Calculated properties

Si(SiH3)2F-H + HO2⁻ reaction (aqueous Si-H oxidation, cluster model of Si), 3 extra explicit H2O, [etchant] = 1 M, multistep oxidation pathway; PBE0-D3(BJ)/SMD//B3LYP-D4 (remark: this method missed its lab check); activation free energy at 25 °C (largest rise from the reactants or any earlier minimum): 43.4 kJ mol⁻¹; decadic logarithm of the Eyring–Polanyi rate per bond in s⁻¹ at 25 °C with etchant at 1 mol dm⁻³: 5.2
the aqueous cleavage of the Si-F bond of Si(SiH3)3-F (a cluster model of silicon after a halogen's etch) by OH⁻, 1 further explicit water, etchant at 1 mol/L, associative path; ωB97M-V/C-PCM//B3LYP-D4 (remark: this method missed its lab check; rough, as its top isn't a saddle; with so few waters the separated reactants lie too high, so the etchant seems too reactive); activation free energy at 25 °C (largest rise from the reactants or any earlier minimum): 31.8 kJ mol⁻¹; decadic logarithm of the Eyring–Polanyi rate per bond in s⁻¹ at 25 °C with etchant at 1 mol dm⁻³: 7.2
water attack on cluster-modeled SiCN (Si(OH)3-NHCH3) with Si-N bond rupture in aqueous solution, pure water, 3 explicit water molecules added, via the associative pathway; PBE0-D3(BJ)/SMD//B3LYP-D4 (remark: this method missed its lab check; ωB97M-V's Si-N barriers are far below those from measured etch rates); activation free energy at 25 °C (largest rise from the reactants or any earlier minimum): 46.6 kJ mol⁻¹; log10 of the pseudo-first-order Eyring rate constant per bond in s⁻¹ at 25 °C in pure water: 4.6
aqueous cleavage of the Si-O bond of Si(OH)3-OH by OH⁻, associative attack at 1 molar etchant, with 3 more water molecules included explicitly; ωB97M-V/C-PCM//B3LYP-D4 (remark: this method missed its lab check); activation free energy at 25 °C (largest rise from the reactants or any earlier minimum): 48.3 kJ mol⁻¹; decadic logarithm of the Eyring–Polanyi rate per bond in s⁻¹ at 25 °C with etchant at 1 mol dm⁻³: 4.3
reaction of HF2⁻(aq) with the low-k SiOCH model cluster Si(CH3)(OH)2-OH that cleaves the Si–O bond, plus 3 explicit H2O, etchant conc. 1 M, proceeding associatively on a path other than the lowest found; ωB97M-V/C-PCM//B3LYP-D4 (remark: this method missed its lab check); activation free energy at 25 °C (largest rise from the reactants or any earlier minimum): 66.5 kJ mol⁻¹
the aqueous cleavage of the Ge-O bond of GeCl(OH)2-OGeH3 (a cluster model of GeO2) by OH⁻, 3 further explicit waters, etchant at 1 mol/L, an alternative to the lowest path found, associative path; PBE0-D3(BJ)/SMD//B3LYP-D4 (remark: this method missed its lab check); activation free energy at 25 °C (largest rise from the reactants or any earlier minimum): 57.3 kJ mol⁻¹
reaction Si(OH)F2-OH + H2O (Si–O cleavage, aq), pure water, 3 explicit water molecules added, via the associative pathway; PBE0-D3(BJ)/SMD//B3LYP-D4 (remark: this method missed its lab check; a lower path may exist); activation free energy at 25 °C (largest rise from the reactants or any earlier minimum): 66.6 kJ mol⁻¹; log10 of the pseudo-first-order Eyring rate constant per bond in s⁻¹ at 25 °C in pure water: 1.1
H3PO4-assisted hydrolysis of the Si–O bond in the silicon oxynitride cluster model Si(OSiH3)2(NH2)-OSiH3 in aqueous solution, associative attack at 1 molar etchant, with 3 more water molecules included explicitly; LC-ωPBE-D3(BJ)/SMD//B3LYP-D4 (remark: this method missed its lab check); activation free energy at 25 °C (largest rise from the reactants or any earlier minimum): 28.7 kJ mol⁻¹; decadic logarithm of the Eyring–Polanyi rate per bond in s⁻¹ at 25 °C with etchant at 1 mol dm⁻³: 7.8